Simulation summary

Formula  Case  Functional  Remark  ⁷³Ge isotropic HF parameter a [MHz]  ⁷³Ge anisotropic hf coupling A_aniso (A∥ = A_iso + 2A_aniso) [MHz]
diamond-cubic Ge  substitutional S dopant complexed with a substitutional Al dopant (S_Ge–Al_Ge), at the measured lattice, charge 0, spin 1/2, about C3v symmetry, nucleus: Ge with 3 Ge at 2.45 to 2.46 Å and 1 S at 2.51 Å, with the most spin, mean of 3 alike  r2SCAN on HSE06 geometries  the cell is far too small for this state; sensitive to the k-mesh; the isotropic part lacks core polarization  -50.0  -5.79